Sc8Se3S4 (space group C2/m) / DFT-r2SCAN / bulk modulus 88 GPa
CdGaSbTe (space group Pmn21) / DFT-r2SCAN / bulk modulus 45 GPa
Mg15PtHf8O32 (space group P1) / DFT-r2SCAN / bulk modulus 139 GPa
silver pyrotungstate (space group P-1) / r2SCAN+rVV10 / bulk modulus 78 GPa
Ho6RhSb2 (space group P-62m) / r2SCAN+rVV10 / bulk modulus 73 GPa
CsKTe2 (space group P-62m) / r2SCAN+rVV10 / bulk modulus 14 GPa
Sc2Ni3 (space group Cmce) / DFT-r2SCAN / bulk modulus 130 GPa
copper diphosphide (space group P21/c) / DFT-r2SCAN / bulk modulus 99 GPa
CuMg2IrO6 (space group P1) / DFT-r2SCAN / bulk modulus 153 GPa
Ni2BiS (space group I4/mmm) / r2SCAN+rVV10 / bulk modulus 83 GPa
Ta2Mo3Si (space group P63/mmc) / r2SCAN+rVV10 / bulk modulus 247 GPa
Y2GaSi (space group Amm2) / DFT-r2SCAN / bulk modulus 82 GPa
AgGaCr4S8 (space group F-43m) / DFT-r2SCAN / bulk modulus 91 GPa
tetragonal pentatantalum trisilicide / DFT-r2SCAN / bulk modulus 230 GPa
KAgHfTe3 (space group P21/m) / r2SCAN+rVV10 / bulk modulus 29 GPa
Ba3Sn2O7 (space group I4/mmm) / r2SCAN+rVV10 / bulk modulus 131 GPa